Computed values

compound	space group	theory	remark	net magnetic moment [μB per atom]
Ag3NbSe4	P-43m, No. 215	r2SCAN+rVV10	-	0.00
Ca5Ga2Sb6	Pbam, No. 55	r2SCAN+rVV10	-	0.00
LiNb2O5	P-1	r²SCAN	-	0.00
Eu2AgGa7	P-4m2, No. 115	r²SCAN	the magnetic order is undecided	0.00
In2TeS4	I-4, No. 82	r2SCAN+rVV10	-	0.00
Rb2NaTaSe4	Fddd, No. 70	r2SCAN+rVV10	-	0.00
Cu2Ga	P63/mmc	r²SCAN	-	0.00
La2Zr2O7	Cmc21, No. 36	r²SCAN	-	0.00
ordered AlSb0.125As0.875	F-43m, No. 216	r²SCAN	-	0.00
Mn2V3O8	C2/m, No. 12	r2SCAN+U	-	0.00
TiS	P63/mmc	GGA-PBEsol	-	0.00
bayerite Al(OH)3	-	r2SCAN+rVV10	-	0.00